{"compound": "HfZr5In6", "space_group": "Immm", "system": "(001) surface, 6.6 Å film", "method": "DFT (r2SCAN)", "mean nearest-neighbor separation [Å]": 3.104, "film thickness (nucleus to nucleus) [Å]": 4.605, "shortest interatomic contact [Å]": 3.088}
{"compound": "Sc₃Zr(112̄0) slab", "space_group": "#187", "system": "t_film = 4.9 Å", "method": "HISS", "computed band-gap energy [eV]": 0.00}
{"compound": "Co₃PdNi₃(100) slab", "space_group": "#107", "system": "t_film = 5.0 Å", "method": "WC", "work function Φ [eV]": 4.68}
{"compound": "Lu₂Ni₂In", "system": "film, in (100) orientation,, roughly 7 Å in thickness, outermost Lu sites occupied by La", "method": "DFT (PBEsol)", "work function Φ [eV]": 2.55}